Calculated properties

WAl₁₂ in Im-3, strontium substitutional on tungsten (Sr_{W}), substituted fraction x = 1/4
functional: v2-sregTM
DOS within ~0.4 eV of EF: 0.373 states/eV per atom

MnRhCoGe in F-43m
functional: DFT-PBEsol
DOS within ~0.4 eV of EF: 0.395 states/eV per atom
spin polarization near the Fermi level: 42.00 %
largest atomic spin magnetic moment: 3.342 μB

Pd₅CuSn₂ in Pbam, neutral copper-site vacancy (V_{Cu}), 32-site supercell
functional: DFT-r2SCAN
DOS within ~0.4 eV of EF: 0.329 states/eV per atom

BaZrP₂ in R-3m, neutral lithium interstitial (Liᵢ), 28-site supercell
functional: DFT-r2SCAN
remark: doubtful: the average over energy may be far from the value at the Fermi level itself, and can even change the other way
DOS within ~0.4 eV of EF: 0.165 states/eV per atom

ScHf₅N₅ in P-1, phosphorus substitutional on nitrogen (P_{N}) (site 2 of 3), substituted fraction x = 1/15
functional: DFT-PBEsol
DOS within ~0.4 eV of EF: 0.324 states/eV per atom

Fe6AlGa2B6 in C2/m
functional: DFT-PBEsol
DOS within ~0.4 eV of EF: 0.501 states/eV per atom
spin polarization near the Fermi level: -10.92 %
largest atomic spin magnetic moment: 1.252 μB
mixing energy relative to Fe₂AlB₂ and Fe₂GaB₂ in the Cmmm structure: -1.413 meV/atom

AgCu₂MnSe₄ in I-42m
functional: DFT (LDA)
DOS within ~0.4 eV of EF: 0.527 states/eV per atom
spin polarization near the Fermi level: 46.76 %
largest atomic spin magnetic moment: 3.030 μB

TaTi₂SnS₈ in P2/m
functional: DFT (LDA)
DOS within ~0.4 eV of EF: 0.362 states/eV per atom